First-principles data

DFT-r2SCAN gives the (110) face of fcc copper (terminated by a half layer of Cu over Cu) an E$_{vac}$ − E$_F$ of 4.50 eV. In the lab, it shows a work function of 4.7 eV (fcc, (110) face).